Calculated properties

Ca₆Mg₅Sn (Cmmm, No. 65) / r2SCAN / reflectance at 450 nm 55 % / reflectance at 550 nm 60 % / reflectance at 633 nm 61 % / reflectance at 650 nm 62 %
CH₈N₃O₃P (P2₁, No. 4) / r2SCAN+rVV10 shifted to the HSE06 gap / refractive index n along [100] at λ = 589 nm 1.53 / RI at 589 nm (along b) 1.58 / refractive index at 589 nm normal to the ab plane 1.64
CoNiGe4 (R-3m) / r2SCAN / cell volume per atom 14.9 Å3/atom
CsTbSiS4 (P212121) / r2SCAN+rVV10 / K_0 28 GPa
VNi9Ga2 (P4/mmm) / r2SCAN (remark: metallic, and in good metals electrons carry most of the heat) / B/G 2.17 / longitudinal speed of sound 6.20 km/s / v_t 3.31 km/s / Debye sound velocity v_D 3.70 km/s / characteristic Debye temperature Θ 496 K / κ_ph,min 1.4 W m-1 K-1
SrCuGa (P2₁3, No. 198) / r2SCAN / calculated band-gap energy 0.00 eV
Tl3SmBi2Se6 (C2/m) / HSE06 (remark: 4f levels left out) / calculated band-gap energy 1.22 eV
La₂MgRh₂ (P4/mbm, No. 127) / r2SCAN / electric field gradient V_zz at La 5.57 ×10²¹ V/m² / η of the EFG at La 0.75 / abs(C_Q) for La 27.7 MHz / highest-frequency La NQR line 5.59 MHz / electric field gradient V_zz at Mg 1.64 ×10²¹ V/m² / η of the EFG at Mg 0.00
CaMnRhAs2 (I-4m2) / r2SCAN / shortest Mn–As distance 2.49 Å / shortest Rh–As distance 2.49 Å / shortest Ca–As distance 3.18 Å
MgTiNiZn (F-43m) / r2SCAN / plasma energy 3.30 eV / root-mean-square Fermi velocity 3.18 ×10⁵ m/s / product of resistivity and mean free path 16.0 ×10⁻¹⁶ Ω m²
Tb₄Co₃Ga₁₆ (P4/mmm, No. 123) / r2SCAN / number of 5d electrons per terbium atom in filled states 2.5 / terbium 5d band centre (filled states only, Fermi level at zero) -2.92 eV / number of 3d electrons per cobalt atom in filled states 8.0 / cobalt 3d band centre (filled states only, Fermi level at zero) -1.70 eV / number of 4s electrons per gallium atom in filled states 1.1 / gallium 4s band centre (filled states only, Fermi level at zero) -6.54 eV
BaAg₂In₂ (I4/mmm, No. 139) / r2SCAN / Ba 5d contribution to N(E_F) in states per eV per Ba atom 0.74 / Ag 4d contribution to N(E_F) in states per eV per Ag atom 0.058 / In 5s contribution to N(E_F) in states per eV per In atom 0.065 / In 5p contribution to N(E_F) in states per eV per In atom 0.71
CaLaRh₄Ge₄ (P4/mmm, No. 123) / r2SCAN / number of 4s electrons per germanium atom in filled states 1.4 / germanium 4s band centre (filled states only, Fermi level at zero) -9.38 eV / number of 4p electrons per germanium atom in filled states 2.8 / germanium 4p band centre (filled states only, Fermi level at zero) -3.68 eV
Sc₄CoAu (C2/c, No. 15) / r2SCAN / mean imaginary part of the interband dielectric function from 800 to 2500 nm 33
Fr5AgO2Se (P4/mmm) / r2SCAN+rVV10 / electron effective mass in the ab plane 0.53 m0 / effective electron mass in the c direction 0.34 m0
Ba₄FeRuO₈ (Cmmm, No. 65) / HSE06 / magnitude of the largest Fe magnetic moment within atomic spheres 3.98 Bohr magnetons / magnitude of the largest Ru magnetic moment within atomic spheres 1.63 Bohr magnetons / magnitude of the largest O magnetic moment within atomic spheres 0.18 Bohr magnetons